First-principles data

crystal  case  theory  remark  minimum energy thermochemically required for the reaction at 0 K [eV]
reaction CF$_3$CH$_2$OH(g) + e⁻ → CF$_3$CH$_2$(g) + OH⁻(g)  parent molecule: 2,2,2-trifluoroethanol  CCSD(T)//ωB97X-D3(BJ)  not checked against measurements  2.24
gas-phase DEA channel InH(OH)$_2$ + e⁻ → InH(OH)⁻ + OH  -  CCSD(T)//ωB97X-D3(BJ)  not checked against measurements  2.05
gas-phase electron-impact dissociative ionization e + IrFCl → IrF⁺ + Cl + 2e  -  CCSD(T)//ωB97X-D3(BJ)  not checked against measurements  13.49
gas-phase ion-pair formation e⁻ + GaMe2(NH2) → GaMe2⁺ + NH2⁻ + e⁻  -  PBE0-D3(BJ)//ωB97X-D3(BJ)  not checked against measurements  9.22
gas-phase ion-pair formation e⁻ + Al(tBu)3 → Al(tBu)2⁻ + tBu⁺ + e⁻  -  r2SCAN-D4//ωB97X-D3(BJ)  not checked against measurements  8.25
the gas-phase dissociative electron attachment e⁻ + MoO2Cl(OiPr) → MoOCl(OiPr) + O⁻  -  r2SCAN-D4//ωB97X-D3(BJ)  not checked against measurements  5.17
gas-phase dissociative ionization e⁻ + GaCl(NEtMe) → GaCl + NEtMe⁺ (rearranged) + 2 e⁻  -  ωB97M-V//ωB97X-D3(BJ)  not checked against measurements  5.92
gas-phase dissociative ionization e⁻ + SiCl2(NHMe2) → SiCl(NHMe2) + Cl⁺ + 2 e⁻  -  CCSD(T)//ωB97X-D3(BJ)  not checked against measurements  17.35
electron-induced heterolytic cleavage SiH$_2$Cl → SiHCl⁺ + H⁻ in the gas phase  -  ωB97M-V//ωB97X-D3(BJ)  not checked against measurements  10.74
dissociative electron attachment to gas-phase InH$_2$F yielding InH$_2$⁻ + F  -  PBE0-D3(BJ)//ωB97X-D3(BJ)  not checked against measurements  3.62
gas-phase electron-impact dissociative ionization e + TaCl$_3$Br → TaCl$_3$⁺ + Br + 2e  -  B2GP-PLYP-D3(BJ)//ωB97X-D3(BJ)  not checked against measurements  11.28
the gas-phase dissociative ionization e⁻ + MgCp(SH) → MgCp⁺ + SH + 2 e⁻  -  CCSD(T)//ωB97X-D3(BJ)  not checked against measurements  10.22
the gas-phase dissociative ionization e⁻ + CHFBrI → CHFI + Br⁺ + 2 e⁻  -  B2GP-PLYP-D3(BJ)//ωB97X-D3(BJ)  this method's mean absolute error is over its lab check's limit  14.36
dissociative electron attachment to gas-phase NbCl$_4$(NCO) yielding NbCl$_3$(NCO)⁻ + Cl  -  B2GP-PLYP-D3(BJ)//ωB97X-D3(BJ)  not checked against measurements  0.61
the gas-phase dissociative electron attachment e⁻ + HfHCl → HfH⁻ + Cl  -  CCSD(T)//ωB97X-D3(BJ)  not checked against measurements  4.82
gas-phase dissociative ionization e⁻ + MoO2Cl(NMe2) → MoO2Cl⁺ + NMe2 + 2 e⁻  -  B2GP-PLYP-D3(BJ)//ωB97X-D3(BJ)  not checked against measurements  12.95
the gas-phase ion-pair formation e⁻ + TeH(NEtMe) → TeH⁻ + NEtMe⁺ (rearranged) + e⁻  -  PBE0-D3(BJ)//ωB97X-D3(BJ)  not checked against measurements  4.87
gas-phase DEA channel Sn(SH)$_3$ + e⁻ → Sn(SH)$_2$⁻ + SH  -  r2SCAN-D4//ωB97X-D3(BJ)  not checked against measurements  0.14
the gas-phase dissociative electron attachment e⁻ + SiH2(vinyl) → SiH(vinyl)⁻ + H  -  CCSD(T)//ωB97X-D3(BJ)  not checked against measurements  1.83
gas-phase dissociative electron attachment e⁻ + SiF3(NEt2) → SiF2(NEt2) + F⁻  -  PBE0-D3(BJ)//ωB97X-D3(BJ)  not checked against measurements  3.50
gas-phase dissociative electron attachment e⁻ + PCl2(OEt) → PCl2⁻ + OEt  -  PBE0-D3(BJ)//ωB97X-D3(BJ)  not checked against measurements; a structure keeps a stray imaginary mode  2.03
the gas-phase dissociative ionization e⁻ + SbEt3 → SbEt2 + C2H5⁺ + 2 e⁻  -  ωB97M-V//ωB97X-D3(BJ)  not checked against measurements  10.36
the gas-phase dissociative electron attachment e⁻ + CF3NF2 → NF2CF2 + F⁻  parent molecule: pentafluoromethylamine  CCSD(T)//ωB97X-D3(BJ)  not checked against measurements  2.06
gas-phase DEA channel GaH(OH)$_2$ + e⁻ → GaH(OH)⁻ + OH  -  PBE0-D3(BJ)//ωB97X-D3(BJ)  not checked against measurements  2.97
dissociative electron attachment to gas-phase InH$_3$(NH$_3$) giving InH$_2$(NH$_3$)⁻ (a weakly bound complex of fragments) + H  -  PBE0-D3(BJ)//ωB97X-D3(BJ)  not checked against measurements  2.06
dissociative electron attachment to gas-phase FeH(CO)$_3$ yielding Fe(CO)$_3$⁻ + H  -  r2SCAN-D4//ωB97X-D3(BJ)  not checked against measurements; a ground state's spin is unsure  0.68
the gas-phase dissociative ionization e⁻ + RhCp → Rh + Cp⁺ + 2 e⁻  -  r2SCAN-D4//ωB97X-D3(BJ)  not checked against measurements; a ground state's spin is unsure; an atom's spin-orbit lowering may be too small  11.31
gas-phase electron-impact dissociative ionization e + CH$_2$CN → CN⁺ + CH$_2$ + 2e  parent molecule: cyanomethyl radical  PBE0-D3(BJ)//ωB97X-D3(BJ)  not checked against measurements  20.04
the gas-phase dissociative ionization e⁻ + PbOF2 → PbOF⁺ + F + 2 e⁻  -  PBE0-D3(BJ)//ωB97X-D3(BJ)  not checked against measurements; a ground state's spin is unsure  11.96
electron-induced heterolytic cleavage CHFI$_2$ → CHI$_2$⁺ + F⁻ in the gas phase  -  ωB97M-V//ωB97X-D3(BJ)  not checked against measurements  8.96
electron-induced heterolytic cleavage of gas-phase SiS into the Si cation and the S anion  -  CCSD(T)//ωB97X-D3(BJ)  not checked against measurements  12.30
gas-phase electron-impact dissociative ionization e + LaCl$_3$ → LaCl$_2$⁺ + Cl + 2e  -  B2GP-PLYP-D3(BJ)//ωB97X-D3(BJ)  not checked against measurements  11.19